Simulation summary

crystal & symmetry & case & functional & result \\
\hline
GeSi3 & I-42d & +3% uniaxial strain along [100], other dimensions held & GFN1-xTB (tight binding) & calculated smallest direct gap 0.371 eV \\
TaVIr6Al4 & I4/mmm & +1.2% uniaxial strain along [001] & PBEsol & cell volume per atom 14 Å³ per atom \\